First-principles data

crystal, space group, case, theory, remark, result
MoCl6, P-31m, at 1 GPa, PET-OMat-S+D3(BJ) (machine-learned potential), -, volume per atom 23 Å³ per atom
Rh5Cr, P4/mmm, -1.2% uniaxial strain parallel to [100], r2SCAN+rVV10, -, density of states N(E) averaged over approximately E_F ± 0.2 eV 1.078 states/eV per atom
Mg4SSe2Te, Pmm2, at 2 GPa, r2SCAN+rVV10, -, theoretical band-gap energy 2.6 eV
AlNiPt2Co2, C2/m, +1.5% uniaxial strain parallel to [001], PET-OMat-S (machine-learned potential), -, volume per atom 13 Å³ per atom
KRbS, Pnma, -, GGA-PBEsol, -, ΔE_f -1.1 eV atom⁻¹
Cu3AuS2, R32, +1.5% uniaxial strain along [0001], SevenNet-l3i5 (machine-learned potential), -, volume per atom 20 Å³ per atom
L10-ordered GaMn, -, +1% uniaxial strain parallel to [110], PET-OMat-S (machine-learned potential), not the ground state; doubtful: it relaxed to a cell whose proportions differ from the given one's by over 8%, E_strained − E_unstrained 0.457 meV/atom; applied uniaxial stress (σ > 0 for tension) 1.134 GPa
Zn12Mn, Im-3, -, OFR2, -, density of states N(E) averaged over approximately E_F ± 0.4 eV 0.396 states/eV per atom; spin polarization near E_F -11.12 %; largest on-site spin moment 3.187 Bohr magnetons